{"formula": "BiCa₂SbO₆", "sg": "R3, no. 146", "xc": "r²SCAN+D4", "static dielectric constant ε0": 17.8}
{"formula": "Ti₂Ge₃C₅", "sg": "R3m, no. 160", "xc": "DFT (PBEsol)", "static dielectric constant ε0": 17.7}
{"formula": "ordered MgS₀.₂Se₀.₈", "sg": "I4/mmm, no. 139", "case": "+0.75% (001) biaxial strain", "xc": "DFT (PBEsol)", "static dielectric constant ε0": 19.5}
{"formula": "Zn6S2Te3Se", "sg": "P1", "xc": "r2SCAN meta-GGA", "static dielectric constant ε0": 10.1}
{"formula": "CdSr₂I₆", "sg": "P3̄1m, no. 162", "xc": "DFT-LDA", "static dielectric constant ε0": 7.2}
{"formula": "InLiNa₂Br₂Cl₄", "sg": "P1, no. 1", "case": "under uniaxial strain of +1.6% in the [100] direction, other dimensions fixed", "xc": "DFT (PBEsol)", "static dielectric constant ε0": 6.9}
{"formula": "ordered Rb₂Te₀.₅Se₀.₅S₂", "sg": "Cm, no. 8", "xc": "DFT (PBEsol)", "remark": "doubtful", "static dielectric constant ε0": 9.6}
{"formula": "WZn₂CaO₆", "sg": "R3, no. 146", "xc": "r2SCAN meta-GGA", "static dielectric constant ε0": 19.7}